Simulation summary

tetragonal Pt3Pd2 (110) (space group No. 139), 5.8 Å film; r2SCAN; surface energy σ: 1.95 J/m2
tetragonal Sc2RuZn4 (100) (space group No. 129), 13.4 Å film; HSE06; electronic DOS in a window of about ±0.2 eV centered on the Fermi energy: 0.177 states/eV per atom
monoclinic LaSeS (space group No. 8); MACE-MPA-0+D3(BJ) (machine-learned potential); E_form: -1.84 eV atom⁻¹
tetragonal ordered Zr2Ge0.5Si0.5 (space group No. 124), neutral krypton interstitial, 24-atom cell; r2SCAN+SOC; electronic DOS in a window of about ±0.4 eV centered on the Fermi energy: 0.490 states/eV per atom
Nb3CN2 (space group P-62m); r2SCAN; a: 5.173 Å; c: 2.860 Å; density ρ: 7.985 g/cc; average nearest-neighbor distance: 2.240 Å; smallest interatomic separation: 2.239 Å
rhombohedral Zr3TaTe8 (space group No. 166); HSE06+D3(BJ); electronic DOS in a window of about ±0.4 eV centered on the Fermi energy: 0.333 states/eV per atom
orthorhombic Ca5Ga3 (space group No. 69), neutral gallium monovacancy (site 2 of 3), 32-atom cell, Ga-rich; PET-OMAD-S (machine-learned potential); formation energy: 1.19 eV
WRu2 (space group I41/amd); PBEsol; elastic stiffness constant C33: 467.0 GPa; elastic stiffness constant C44: 169.0 GPa; Poisson's ratio (Voigt–Reuss–Hill average): 0.312; longitudinal wave velocity of the polycrystalline aggregate: 5.902 km/s; S-wave velocity of the polycrystalline material: 3.085 km/s; Debye temperature from elastic constants: 424.8 K
Ta2WC3 (space group I4/mmm), (001) surface, 19.8 Å film; HSE03; electronic DOS in a window of about ±0.2 eV centered on the Fermi energy: 0.314 states/eV per atom
tetragonal SrLa3Au4 (space group No. 123), neutral strontium-on-lanthanum antisite (site 3 of 3), 32-atom cell, from the pure elements; PBEsol; formation energy: 0.09 eV
orthorhombic WSnS3Se (110) (space group No. 44), 15.3 Å film; PBEsol; work function φ: 5.43 eV
orthorhombic CsRbAuP (space group No. 40); PBEsol; bulk modulus K: 20 GPa